formula; system; theory; result
gaseous GaCl2(SMe); name: dichloro(methanethiolato)gallium; ωB97X-D3(BJ); "distance from the gallium centre to a ligand chlorine atom 2.118 angstrom; gallium–sulfur distance 2.156 angstrom; θ(Cl–Ga–Cl) 118 deg; smallest Cl–Ga–S valence angle 120 deg; largest ∠Cl–Ga–S 122 deg"
gaseous GaCl(OH2); name: aquachlorogallium; ωB97X-D3(BJ); "gallium–chlorine distance 2.276 angstrom; gallium–oxygen distance 2.492 angstrom; ∠Cl–Ga–O 79 deg"